tetragonal SrC2 (I4/mmm), biaxial ε∥ = -1.2%, (110) plane | SevenNet-l3i5 (machine-learned potential) | energy relative to the unstrained structure 2.455 meV/atom | average in-plane stress (tensile positive) -1.740 GPa
In2Al2N3P (Cm), [001] axis strained uniaxially by +0.5% | DFT-LDA | energy relative to the unstrained structure 0.192 meV/atom | uniaxial stress (tension positive) 0.834 GPa
Ag2HgSiSe3Te (Cm), -0.75% biaxial strain in the (001) plane | DFT (r2SCAN) | energy relative to the unstrained structure 0.406 meV/atom | average in-plane stress (tensile positive) -0.324 GPa
BaSr5Si2O10 (Fmm2), -3.6% biaxial strain in the (001) plane | DFT (r2SCAN) | energy relative to the unstrained structure 21.58 meV/atom | average in-plane stress (tensile positive) -6.726 GPa
ZnTe (F-43m), [110]–[001] shear strain: +1.5% | OFR2 | energy relative to the unstrained structure 1.045 meV/atom | τ 0.493 GPa
In3GaSe4 (R3m), ε = +1.6% along [11-20], all other strain components zero | rVV10 | energy relative to the unstrained structure 1.469 meV/atom | uniaxial stress (tension positive) 0.985 GPa
SnGe3O4 (P1), (001) biaxial strain, ε∥ = +2.25%, ε⊥ = 0 | r2SCAN+rVV10 | energy relative to the unstrained structure 3.748 meV/atom | average in-plane stress (tensile positive) 1.520 GPa
Sb2O3 (P21/c), (010) biaxial strain, ε∥ = -3.6%, ε⊥ = 0 | rVV10 | energy relative to the unstrained structure 20.40 meV/atom | average in-plane stress (tensile positive) -5.892 GPa